Calculated properties

With HSE, we obtain for the AgPtF6(112) surface in P-1 (F-terminated, with F and 4 F beneath, from the bulk band edges) a VBM depth below vacuum of 8.95 eV.

With r2SCAN+rVV10, we obtain for PbSnTe2 in R-3m a ΔE_hull of 5 meV/atom, a crystal binding energy relative to isolated atoms of 3.28 eV atom⁻¹, a density of 7.32 g/cc and a formation enthalpy with spin-orbit coupling of -0.332 eV atom⁻¹.

Calculations on fluorine on the oxygen site (F_O) in thortveitite-type YPS (4i site at (0.38, 0, 0.71), under the growth conditions most favorable for the defect) with r2SCAN with HSE06 band edges yield a formation energy ΔE_f with the Fermi level at the center of the bandgap of 0.26 eV.

With r2SCAN+rVV10, we obtain for CaMgP2Se6 in R3 a monolayer strain on release from the crystal of 0.0 %, a stacking period per layer in the parent crystal of 6.78 Å and a minimum interlayer atom–atom distance of 3.86 Å.

With r2SCAN+rVV10, we obtain for a randomly substituted solid solution of InSb0.933N0.067 in F-43m a ΔE_f of -0.15 eV atom⁻¹.

With r2SCAN with HSE06 band edges, we obtain for Zr on Er's site in NaErO2 in C2/c (site 4e at 0 0.31 0.25) (remark: further charges may be stable) an unpaired electron count excluding 4f shells at charge +1 of 0.00 and an unpaired electron count excluding 4f shells at charge 0 of 1.

Calculations on the zinc hexathiohypodiphosphate(110) surface in C2/m (S-terminated, with Zn, S, S and P beneath) with r2SCAN+rVV10 yield a directionally averaged tensile surface stress of 0.2 N/m.

With HSE, we obtain for the hydrogen–hydrogen complex (H_i–H_i) in rutile titanium(IV) oxide (remark: sensitive to the host's soft mode) a metastable E(2+/1+) - E_VBM of 3.18 eV, a metastable E_CBM - E(2+/1+) of 0.21 eV, a metastable E(1+/0) - E_VBM of 3.13 eV and a metastable E_CBM - E(1+/0) of 0.26 eV.

With r2SCAN with HSE06 band edges, we obtain for zirconium on the lanthanum site (Zr_La) in lanthanum pyrosilicate in P1 (Wyckoff position 1a (0.31, 0.0, 0.49)) (remark: further charges may be stable) a no. of unpaired electrons for defect charge +1 of 0.00 and a no. of unpaired electrons for defect charge 0 of 1.

Calculations on the calcium–carbon complex (Ca_Hf–C_O) in monoclinic hafnium(IV) oxide in P21/c with HSE (remark: the host may rearrange around C_O–Ca_Hf(+1)) yield an E(2+/1+) - E_VBM of 3.02 eV, an E_CBM - E(2+/1+) of 2.67 eV, an E(1+/0) - E_VBM of 3.43 eV and an E_CBM - E(1+/0) of 2.26 eV.

With r2SCAN with HSE06 band edges, we obtain for aluminum on the zirconium site (Al_Zr) in MgZrN2 in I41/amd (defect formation energy minimized over growth conditions) a formation energy ΔE_f with the Fermi level at the center of the bandgap of 1.99 eV.

With r²SCAN, we obtain for the Zr2CoP(100) surface in P21/m (P-terminated, with Zr beneath) a μ_loc (topmost Co atoms) of 0.04 μB.

With r²SCAN, we obtain for the (101) surface of Bi2B8O15 in P-1 (ending in B over half a plane of O, half a plane of B, half a plane of O, O and O, from the bulk band edges) a VBM depth below vacuum of 6.61 eV.

With r²SCAN, we obtain for a neutral As vacancy in PdAsS in P213 (As-rich) an energy of formation of 1.59 eV.

Calculations on Zn on Ge's site in zinc-blende GeSi in F-43m (in the growth that favours it most) with r2SCAN with HSE06 band edges (remark: further charges may be stable) yield a formation energy ΔE_f with the Fermi level at the center of the bandgap of 1.51 eV.

Calculations on a self-trapped electron polaron in Zr3O3N2 in Cm with r²SCAN (remark: no self-trapped carrier was found) yield an E_ST of 0.00 eV.

Calculations on the AgHg2InTe4(110) surface in I-42m (AgInTe2-terminated, with Hg2Te2 beneath and, on the other side, Hg2Te2-terminated, with AgInTe2 beneath) with r2SCAN+rVV10 yield an averaged surface energy E_surf of 0.33 J/m^2 and a mean tensile surface stress τ (in-plane average) of 0.3 N/m.

Calculations on diffusion of interstitial palladium in rhombohedral lithium metatantalate (doubly positive, unpaired electrons: 2) with HSE (remark: If the spin changes on the way, to 0 unpaired electrons, the barrier in r2SCAN could be as low as 1.75 eV; If the spin changes on the way, to 0 unpaired electrons, the barrier in HSE06 could be as low as 1.71 eV) yield a ΔE_m for 3D migration of 2.32 eV.

Calculations on the (11-20) surface of Sc6WO12 in R-3 (ending in Sc over O, O, Sc and O) with r²SCAN yield a surface energy of 1.32 J/m^2.

Calculations on the Ca2Sb2S5(10-1) surface in P21/c (Ca-terminated, with S beneath, from the bulk band edges) with r2SCAN+rVV10 yield an electron affinity χ of 2.70 eV.

With r2SCAN+rVV10, we obtain for a randomly substituted solid solution of Bi1.429Sb2.571GeTe7 in P-3m1 an average volume per atom of 32.4 Å3/atom.

Calculations on lanthanum dissolved at low concentration in C49 zirconium disilicide with r²SCAN (remark: it replaces Zr; with a chemical potential of -1.97 eV for the replaced atom) yield a solution energy relative to the elemental solute of -0.15 eV.

With HSE, we obtain for interstitial H next to interstitial H in zinc-blende InP in F-43m an E(2+/0) - E_VBM of 0.20 eV and an E_CBM - E(2+/0) of 1.15 eV.

Calculations on Br on Se's site in BaB2Se4 in Cccm (site 8l at 0.25 0.89 0) with r2SCAN+rVV10 with HSE06 band edges yield an E(1+/0) - E_VBM of 1.99 eV and an E_CBM - E(1+/0) of 0.55 eV.